[DFT (r2SCAN)] Mg₂Ge₂P₃Bi [C2, No. 5]: average distance from Ge to its 3 nearest neighbors = 2.358 Å